DFT results

According to transition-state theory on rev-vdW-DF2//r2SCAN+rVV10 (no better than guessing on published processes), the initial uptake of HfCl4 after the inhibitor (dimethylamino)trimethylsilane (100 Pa; a layer with a one-molecule gap in each cell wherever it stays) on bare Cu(111) versus amorphous Si2N2O with 1.7 NH2, 3.4 OH and 3.4 NH per nm² (at 10 Pa precursor) (remark: this method missed its lab check on sticking probabilities; first steps on ideal surfaces, not a film's selectivity; one patch of a glass that a learned potential made; the limits are for a further step that takes 1 s or no time; the slab has a lower form; this approach missed its lab check on selectivity) has a lower limit of log10 of the uptake-rate ratio Cu(111)/Si2N2O at 150 °C of -6.1, a lower limit of log10 of the uptake-rate ratio Cu(111)/Si2N2O at 250 °C of -7.1, a lower limit of log10 of the uptake-rate ratio Cu(111)/Si2N2O at 350 °C of -7.8, an upper bound of log_10(r_Cu(111)/r_Si2N2O), r = uptake rate, at 150 °C of 2.7, an upper bound of log_10(r_Cu(111)/r_Si2N2O), r = uptake rate, at 250 °C of 3.1 and an upper bound of log_10(r_Cu(111)/r_Si2N2O), r = uptake rate, at 350 °C of 3.2.